Computed values

1. La2AlTe (space group Cmcm): r²SCAN+D4 ΔE_f -1.1 eV atom⁻¹
2. LaNbGe (space group P4/nmm): HSE06 ΔE_f -0.7 eV atom⁻¹
3. Cs2SrSn2Se4 (space group C2/m): PBEsol ΔE_f -1.1 eV atom⁻¹
4. ZrGeO4 (space group I41/a): PBEsol ΔE_f -2.6 eV atom⁻¹
5. BaTa2O6 (space group P4/mmm): SevenNet-l3i5 (machine-learned potential) ΔE_f -3.0 eV atom⁻¹
6. YAg5As (space group P4/mmm): MACE-MPA-0 (machine-learned potential) ΔE_f 0.0 eV atom⁻¹
7. BaCaHg2Al2 (space group P-3m1): PBEsol ΔE_f -0.4 eV atom⁻¹
8. CsClF (space group I4/mmm): r2SCAN ΔE_f -2.0 eV atom⁻¹
9. Y4N3 (space group Pm-3m): optB88-vdW ΔE_f -1.7 eV atom⁻¹
10. Ti2Nb4N3 (space group Cm): LAK (remark: doubtful: it includes the strain energy of another functional's geometry) ΔE_f -1.1 eV atom⁻¹
11. BaAl2Ga2 (space group I4/mmm): LDA ΔE_f -0.4 eV atom⁻¹
12. LaZnCd (space group P63/mmc): LDA ΔE_f -0.3 eV atom⁻¹
13. Nb4InC2P (space group P-6m2): TM ΔE_f -0.7 eV atom⁻¹
14. Sn2Pb2S3Se (space group Cm): r2SCAN ΔE_f -0.5 eV atom⁻¹
15. AgMg2GaSe4 (space group I-42m): r2SCAN ΔE_f -1.0 eV atom⁻¹
16. Ga3Al2P3N2 (space group R3m): r²SCAN+rVV10 ΔE_f -0.5 eV atom⁻¹
17. PdCu2 (space group Fd-3m): PET-OMat-S (machine-learned potential) ΔE_f -0.1 eV atom⁻¹
18. RhZn2In (space group I-4m2): SCAN ΔE_f -0.3 eV atom⁻¹
19. Sc6BiSbPS3 (space group C2): LDA ΔE_f -1.6 eV atom⁻¹
20. YbPd2Si2 (space group I4/mmm): r²SCAN+rVV10 (remark: doubtful: it includes the strain energy of another functional's geometry) ΔE_f -0.9 eV atom⁻¹
21. HfTiMnNi (space group P4mm): PET-OMat-S (machine-learned potential) ΔE_f -0.4 eV atom⁻¹
22. NbMoPd (space group P4/nmm): vdW-DF3-opt2 (remark: doubtful: it includes the strain energy of another functional's geometry) ΔE_f -0.2 eV atom⁻¹
23. NaBaAs (space group P63/mmc): PBEsol ΔE_f -0.8 eV atom⁻¹
24. Sc3PdN (space group I4/mcm): r2SCAN ΔE_f -1.3 eV atom⁻¹